Calculated properties

AsCsP2Zn4 (space group P4/mmm, tetragonal) by DFT (PBEsol) → stiffness matrix element C44 21.72 GPa, ν$_{H}$ 0.242, isotropic aggregate V$_{P}$ 3.825 km s⁻¹, v$_{t}$ (polycrystal) 2.230 km s⁻¹, Debye temperature Θ$_{D}$ from the average sound velocity 265.2 K
Nb$_{2}$BiO$_{6}$ (space group C2/m, #12) by MACE-MPA-0 (machine-learned potential) → bulk modulus 93 GPa
MgVO$_{3}$ (space group Cmcm, #63), +0.8% biaxial strain in the (100) plane by HSE06 hybrid DFT → computed bandgap energy 4.02 eV
Cl (space group Pbca), at 8 GPa by HSE06+D3 → computed bandgap energy 3.38 eV